Computed values

Ir thermal ALD on Ir(100) with CpIr(cod) as precursor and HCOOH as co-reactant (doses: 10 Pa for 2 s then 100 Pa for 10 s, with 5 s purges, cod: 1,5-cyclooctadiene) was studied in a mean-field microkinetic model on RPBE//rev-vdW-DF2 (worse than guessing on published processes) (remark: this model missed its lab check; the model has no sink for the precursor's carbon, so any that stays limits growth; no growth of Ir, with solid C favoured; that may be false, as this functional puts deposition too far uphill), where its net Ir deposition per ALD cycle at 100 °C equals 0.00 atoms/nm² and its net Ir deposition per ALD cycle at 200 °C equals 0.0053 atoms/nm².